{"compound": "Tl2YGaCl6", "space_group": "R-3, #148", "method": "r²SCAN+rVV10", "electrons per atom (filled shells, Ga 4p)": 0.8, "electrons per atom (filled shells, Cl 3p)": 5.4, "band centre from the valence band top (filled shells, Cl 3p) [eV]": -2.38}
{"compound": "SrNi(SeO4)2", "space_group": "R-3, #148", "method": "r²SCAN+U shifted to the HSE06 gap", "refractive index at 589 nm (across c)": 1.86, "refractive index at 589 nm (along c)": 1.80}